Simulation summary

With PBEsol, we obtain for BaHfGeCl [R3m] a calculated energy band gap of 0.00 eV.